DFT results

Compound  Symmetry  Theory  N(E) within ~0.2 eV of E_F [states/eV per atom]
Ti3AgN  P63/mmc  HSE06  0.571